Calculated properties

When the nearest metal to an H on metal at an O vacancy holding two H (charge 0) in InGaZnO4 in the amorphous state is calculated with LAK on r²SCAN geometries (remark: such values missed their lab check, which had only other elements; a learned potential made the glass; some sites include a lasting rearrangement of the glass), the mean magnitude of the ¹¹⁵In quadrupolar coupling constant C_Q over 8 sites where that atom is In is 339 MHz, the min abs(C_Q) for ¹¹⁵In over 8 sites where that atom is In is 151 MHz, the largest ¹¹⁵In NMR quadrupolar coupling magnitude C_Q among 8 sites where the atom in question is indium is 561 MHz and the SD (1σ) of abs(C_Q) for ¹¹⁵In over 8 In sites is 131 MHz.